DFT results

[DFT (LDA)] Al, (110) film, about 10 Å thick, with Cu for the outermost Al: calculated electronic band gap = 0.00 eV
[hybrid DFT (HSE06)] HfS4Sn in P2/m, isolated sheet, thickness 1 layer: calculated min. direct gap = 1.928 eV